Q: What does r2SCAN ΔSCF on r2SCAN+rVV10 geometries give for a surface Ru atom (bonded to 6 Al and 4 Ru, and to N of the adsorbate; 0.2 Å above the adsorbate-free surface's top heavy atom) beside reacted Co(CO)3(NO) (split into C2CoNO3 (on Al and Ru) and CO (on Ru)) on pristine RuAl (110) facet (surface coverage 1.00 nm⁻²) (remark: its lab check passed, but had no case like this; its calibration, in a metal, may not carry over; other products may be lower)?
A: The ruthenium 3d5/2 electron binding energy below the Fermi level after calibration against a single experimental peak is 279.34 eV.

Q: What does r2SCAN ΔSCF on r2SCAN+rVV10 geometries give for a surface Ru atom (bonded to 9 Ru, and to I of the adsorbate; level with the adsorbate-free surface's top heavy atom; one of 11 alike) beside reacted SiI4 (split into Si (on Ru) and 4 × I (on Ru)) on bare Ru(0001) (coverage 0.99 per nm²) (remark: its lab check passed, but had no case like this; other products may be lower)?
A: The ruthenium 3d5/2 electron binding energy below the Fermi level after calibration against a single experimental peak is 279.71 eV, the Ru 3d5/2 chemical shift referenced to the substrate's own Ru 3d5/2 line is -0.28 eV, the Ru 3d5/2 BE shift from the substrate line (initial-state part only) is -0.25 eV and the relaxation contribution to the Ru 3d5/2 chemical shift with respect to the substrate peak is -0.03 eV.